Calculated properties

Crystal  Symmetry  System  Functional  Remark  Result
a-In-Ga-O (cation ratio In:Ga = 2:1)  -  O atom (bonded to 3 In and 1 Ga; 3.31 Å from the defect) at interstitial H (charge -1; as a hydroxyl; nearest metals In at 2.8 Å, In at 2.9 Å, Ga at 2.9 Å, In at 3.0 Å and In at 3.1 Å)  HSE06 on r2SCAN geometries  such values missed their lab check; a learned potential made the glass; metals trap two of the electrons, and in HSE06 such forms are almost never as stable as charge +1; includes a lasting rearrangement of the glass  NQCC C_Q for ¹⁷O 2.99 MHz
one N$_2$ molecule on a freestanding defect-free InSe single layer  -  -  rev-vdW-DF2 on r2SCAN+rVV10 geometries  r2SCAN+rVV10 missed its lab check on the few such cases measured  energy of physisorption (negative if energetically favourable) -0.078 eV; intrapore well energy relative to the isolated guest 2.25 eV
bare Ag(111) surface  -  ordered monolayer of the amine C10H6F17N (R-NH2 → RNH2*, R = 1H,1H,2H,2H-perfluorodecyl)  r2SCAN+rVV10 on rev-vdW-DF2 geometries  not checked against measurements; a small difference, which magnifies errors  ΔE$_{rxn}$ per additional molecule for a coverage change from 2.32 to 2.78 nm⁻² (exothermic if negative) -1.7 eV; ΔE$_{rxn}$ per additional molecule for a coverage change from 2.78 to 3.47 nm⁻² (exothermic if negative) -1.1 eV
amorphous Ga-Zn oxide (Ga:Zn = 1:2)  -  Zn atom (bonded to 4 O; 2.87 Å from the defect) at interstitial H (charge +1; as a hydroxyl; nearest metals Zn at 2.4 Å, Zn at 2.4 Å, Zn at 2.4 Å, Ga at 2.6 Å and Zn at 2.8 Å)  LAK on r2SCAN geometries  such values missed their lab check; a learned potential made the glass; includes a lasting rearrangement of the glass  ⁶⁷Zn quadrupole coupling constant (C_Q) 27.4 MHz
HfZrO$_4$ (hafnium zirconium oxide)  Pc  $\mathrm{Mn_{Hf}}$ center, polar orthorhombic phase, Hf and Zr in alternate (001) planes, charge 0, spin 3/2, about C1 symmetry, nucleus: O with 1 Mn at 2.00 Å, 1 Hf at 2.13 Å and 2 Zr at 2.13 to 2.31 Å, 2.0 Å from the atom with the most spin  PBEsol on HSE06 geometries  -  ¹⁷O A$_{iso}$ 0.19 MHz; uniaxial hyperfine constant b of the oxygen-17 nucleus (A∥ = a + 2b) 1.75 MHz; ¹⁷O nuclear quadrupole coupling e²Qq/h -2.63 MHz; N↑ − N↓ in the atom's Voronoi cell -0.013 electrons
zinc-blende InP  F-43m  Nb on In's site, net spin 1 μB at charge +1 and 2 μB at charge 0  HSE06  such energies were too low in their lab check  vertical photoluminescence energy for electron capture at charge +1 0.58 eV; vertical electron photoionization energy of the defect in charge state 0 0.87 eV; vertical PL energy, valence band hole captured by the defect at q = 0 0.48 eV; vertical hole photoionization energy of the defect in charge state +1 0.77 eV
gaseous WCl5(NHtBu)⁺  -  doublet, cation of: (tert-butylamido)pentachlorotungsten  ωB97X-D3(BJ)  the ion is at best metastable  Hirshfeld charge on W 0.61 e; lowest Cl Hirshfeld atomic charge -0.03 e; highest Hirshfeld charge on any Cl atom 0.06 e; Hirshfeld charge on the t-butylamido ligand 0.37 e; Hirshfeld spin population on the W atom -0.01; lowest Hirshfeld spin population on a single Cl atom -0.02
self-trapped holes (a peroxide at charge +2) in amorphous In-Ga oxide (In:Ga = 1:5)  -  on atoms within a few Å of an O site at the top of the valence band, originally bonded to Ga at 1.85 Å, Ga at 1.90 Å, In at 2.23 Å, Fermi level at the conduction band minimum, against the perfect film  HISS  a learned potential made the glass; not checked against measurements, and a related check on crystals missed; a single hole may be bound too weakly; one site in one model  ΔE$_f$ (charge +1) 3.22 eV
AlH$_3$(N(CH$_3$)$_3$) adsorbed on CoAl(110) terminated by both Al and Co, precovered with 3.3 CH$_2$CHCH$_2$ per square nanometre  -  simulation cell of 0.91 nm² in the surface plane  r2SCAN+rVV10//rev-vdW-DF2  the same calculation in rev-vdW-DF2 missed its lab check on clean surfaces; the slab's lower magnetic state isn't used  adsorption energy E$_{ads}$ (negative = bound) -3.32 eV
single H substituting for one O in amorphous In–Sc oxide of composition In:Sc = 5:1  -  at E$_F$ = E$_{CBM}$, against ½O$_2$ and ½H$_2$  r2SCAN  a learned potential made the glass; not checked against measurements; some of its traps are shallow in r2SCAN, and may ionise in a larger cell; at some sites another trap is over 1 eV lower  std. dev. of formation energy over sites, q = -1 0.62 eV
an extra F atom in amorphous Ta50N32O18  -  mean over cells  r2SCAN  not checked against measurements; a site's energy may be too low, if the glass itself settled; a cell of the glass isn't fully settled; the settled glass's own saddles weren't calculated, which makes the barrier unsure; a most stable site has a host atom moved to another place, and a lower one may have been missed; a learned potential made the glass  ΔZPE of the diffusion activation energy -0.01 eV
ferroelectric NbLiO$_3$  R3c  $\mathrm{Fe_{i}}$ center, atoms exchanged with reservoirs of the pure elements  rev-vdW-DF2 with HSE06 band edges  a lower state may be missing; the guest may have taken a host atom's site; not checked against measurements  formation energy (E$_F$ = E$_g$/2) -0.80 eV; lowest-formation-energy charge state at midgap 3 e